{"formula": "Rh₄TaScLi₂", "sg": "R3̄m", "xc": "MS2", "electronic DOS in a window of about ±0.2 eV centered on the Fermi energy [states/eV per atom]": 0.479}
{"formula": "TlLi₃Te₃", "sg": "Pm3̄m", "case": "under biaxial strain of +1% in the (111) plane, other dimensions fixed", "xc": "DFT-PBE", "electronic DOS in a window of about ±0.2 eV centered on the Fermi energy [states/eV per atom]": 0.450, "energy difference ΔE with respect to the unstrained lattice [meV/atom]": 1.144, "half-trace of the in-plane stress tensor (compression negative) [GPa]": 0.534}
{"formula": "VTi₂ZrSi₄", "sg": "Pmm2", "xc": "DFT (LDA)", "electronic DOS in a window of about ±0.2 eV centered on the Fermi energy [states/eV per atom]": 0.561}
{"formula": "SnPbBa₂O₆", "sg": "P4/mmm", "xc": "DFT-PBE", "remark": "doubtful", "electronic DOS in a window of about ±0.2 eV centered on the Fermi energy [states/eV per atom]": 0.041}
{"formula": "RbI₃", "sg": "I4/mmm", "xc": "DFT-r2SCAN", "remark": "doubtful", "electronic DOS in a window of about ±0.2 eV centered on the Fermi energy [states/eV per atom]": 0.724}
{"formula": "Ag₃Fe", "sg": "Pm3̄m", "case": "lattice parameters set to AlAg₃ values", "xc": "DFT-PBEsol", "electronic DOS in a window of about ±0.2 eV centered on the Fermi energy [states/eV per atom]": 1.632, "Fermi velocity averaged over the Fermi surface [10⁵ m/s]": 2.121, "spin polarization around the Fermi energy [%]": -79.27, "max. atomic spin moment ms [Bohr magnetons]": 2.997}
{"formula": "kagome FeGe", "xc": "DFT-PBE", "electronic DOS in a window of about ±0.2 eV centered on the Fermi energy [states/eV per atom]": 0.706, "spin polarization around the Fermi energy [%]": -41.89, "max. atomic spin moment ms [Bohr magnetons]": 1.536, "lab value": "ordered moment = 1.7 μB (hexagonal, for Fe, neutron diffraction)"}
{"formula": "Sn2SeTe3", "sg": "P3m1", "xc": "optB88-vdW", "electronic DOS in a window of about ±0.2 eV centered on the Fermi energy [states/eV per atom]": 0.632}
{"formula": "Ni3PSn2Cl", "sg": "R3m", "case": "+1% uniaxial strain along [11-20]", "xc": "DFT-PBE", "electronic DOS in a window of about ±0.2 eV centered on the Fermi energy [states/eV per atom]": 0.490, "energy difference ΔE with respect to the unstrained lattice [meV/atom]": 0.335, "σ (uniaxial, tension positive) [GPa]": 0.699}
{"formula": "δ2-MoN", "xc": "r2SCAN+rVV10", "electronic DOS in a window of about ±0.2 eV centered on the Fermi energy [states/eV per atom]": 0.453, "Fermi velocity averaged over the Fermi surface [10⁵ m/s]": 7.178}
{"formula": "cubic TiH₂", "xc": "DFT-PBEsol", "electronic DOS in a window of about ±0.2 eV centered on the Fermi energy [states/eV per atom]": 0.561, "Fermi velocity averaged over the Fermi surface [10⁵ m/s]": 1.949}
{"formula": "PtIr₇", "sg": "Cmmm", "xc": "DFT-PBEsol", "electronic DOS in a window of about ±0.2 eV centered on the Fermi energy [states/eV per atom]": 0.984}